DFT results

- C₁₆H₄F₆P₂Te₂ in P-1: DFT-LDA harmonic average of the effective mass of holes over crystal directions 1.542 m_0
- C28H22O2S4 in P21/c, at 2 GPa: DFT-LDA harmonic average of the effective mass of holes over crystal directions 1.320 m_0
- Al₃Cd₂GaS₈ in C2: SCAN (remark: doubtful) harmonic average of the effective mass of holes over crystal directions 1.032 m_0
- GeHfO₈Si₂ in I-4m2: LAK harmonic average of the effective mass of holes over crystal directions 1.950 m_0
- K2SrCdSb2 in P-4m2: DFT (PBEsol) (remark: doubtful) harmonic average of the effective mass of holes over crystal directions 0.322 m_0
- cubic BaZrO3 in Pm-3m, -3% biaxial strain in the (110) plane, other dimensions held: DFT-LDA harmonic average of the effective mass of holes over crystal directions 1.210 m_0
- Ca2WSeO8 in P2/c, +0.75% uniaxial strain along [100]: DFT (PBEsol) harmonic average of the effective mass of holes over crystal directions 2.259 m_0, ΔE vs. the undeformed cell 0.132 meV/atom, uniaxial stress σ (positive in tension) 0.612 GPa
- Hg₃Pb₂SSe₄ in R3m: r2SCAN meta-GGA harmonic average of the effective mass of holes over crystal directions 0.675 m_0
- 3R-copper indium oxide, +4.5% shear strain between [1-100] and [11-20]: r2SCAN+D3(BJ)+SOC (remark: doubtful) harmonic average of the effective mass of holes over crystal directions 2.262 m_0
- MgO₂V in C2/m: MS-PBEl (remark: doubtful) harmonic average of the effective mass of holes over crystal directions 2.933 m_0
- PdSe₃Si in C2/m, -1% uniaxial strain along [100]: r2SCAN+rVV10 harmonic average of the effective mass of holes over crystal directions 1.019 m_0
- RuO4 in C2/c, +2% biaxial strain in the (001) plane, other dimensions held: DFT-LDA (remark: doubtful) harmonic average of the effective mass of holes over crystal directions 2.045 m_0
- BMg₂N₃Zn in P6₃/mmc, -2.25% biaxial strain in the (0001) plane: DFT (PBEsol) harmonic average of the effective mass of holes over crystal directions 0.436 m_0, ΔE vs. the undeformed cell 10.63 meV/atom, average in-plane stress (σxx + σyy)/2 (tensile > 0) -6.426 GPa
- Cs₂F₄I₂Sn in I4/mmm: HSE06 hybrid DFT (remark: doubtful) harmonic average of the effective mass of holes over crystal directions 1.665 m_0
- SrTaH7 in P21/m, at 9 GPa: LMBJ (remark: doubtful) harmonic average of the effective mass of holes over crystal directions 1.060 m_0
- AsF₄ in P1: rev-vdW-DF2 (remark: doubtful) harmonic average of the effective mass of holes over crystal directions 4.327 m_0